Simulation summary

| formula | symmetry | system | theory | remark | eQV_zz/h (⁶⁷Zn) [MHz] | Voronoi atomic spin population ρ [electrons] |
|---|---|---|---|---|---|---|
| alpha-Al2O3 | R-3c | F-on-O substitution complexed with a Zn-on-Al substitution (F_O–Zn_Al), charge -1, spin 1/2, about C1 symmetry, nucleus: Zn with 3 O at 1.93 to 2.24 Å and 1 F at 2.06 Å, part of the defect and with the most spin | PBEsol on HSE06 geometries | this charge is never the stable one | 21.0 | 0.204 |